Simulation summary

We ran rev-vdW-DF2 on the reaction MoCp(CO)2(NO)(g) → Mo(s) + 3/2 C2H2(g) + HCN(g) + 3 CO(g) + 1/2 H2(g) (remark: this method missed its lab check, putting depositions too far uphill) and found that its ZPE-uncorrected reaction energy (electronic energies only) is 6.45 eV, its reaction Gibbs energy at 200 °C with all gaseous species at partial pressures of 1 bar is 2.31 eV, its reaction Gibbs energy at 300 °C with all gaseous species at partial pressures of 1 bar is 1.55 eV and its reaction Gibbs energy at 400 °C with all gaseous species at partial pressures of 1 bar is 0.79 eV.

When the reaction Ru(PhEt)(chd)(g) + 2 H2(g) → Ru(s) + C6H6(g) + 4 C2H4(g) (PhEt: ethylbenzene, chd: 1,3-cyclohexadiene) is calculated with RPBE//rev-vdW-DF2 (remark: this method missed its lab check, putting depositions too far uphill), the ZPE-uncorrected reaction energy (electronic energies only) is -0.17 eV, the reaction Gibbs energy at 200 °C with all gaseous species at partial pressures of 1 bar is -2.07 eV, the reaction Gibbs energy at 300 °C with all gaseous species at partial pressures of 1 bar is -2.48 eV and the reaction Gibbs energy at 400 °C with all gaseous species at partial pressures of 1 bar is -2.88 eV.

When the reaction Ir(MeCp)(cod)(g) + 14 HCOOH(g) → Ir(s) + 28 CO(g) + 47/2 H2(g) (cod: 1,5-cyclooctadiene) is calculated with rev-vdW-DF2 (remark: this method missed its lab check, putting depositions too far uphill), the ZPE-uncorrected reaction energy (electronic energies only) is 34.71 eV, the reaction Gibbs energy at 200 °C with all gaseous species at partial pressures of 1 bar is 4.19 eV, the reaction Gibbs energy at 300 °C with all gaseous species at partial pressures of 1 bar is -0.89 eV and the reaction Gibbs energy at 400 °C with all gaseous species at partial pressures of 1 bar is -6.01 eV.

We ran rev-vdW-DF2 on the reaction Rh(CH2CHCHCH2)Cp(g) + 1/2 CH3OH(g) → Rh(s) + CH2CHCHCH2(g) + 1/2 HCHO(g) + 5/2 C2H2(g) + 1/2 H2(g) (remark: this method missed its lab check, putting depositions too far uphill) and found that its ZPE-uncorrected reaction energy (electronic energies only) is 5.71 eV, its reaction Gibbs energy at 200 °C with all gaseous species at partial pressures of 1 bar is 2.94 eV, its reaction Gibbs energy at 300 °C with all gaseous species at partial pressures of 1 bar is 2.44 eV and its reaction Gibbs energy at 400 °C with all gaseous species at partial pressures of 1 bar is 1.93 eV.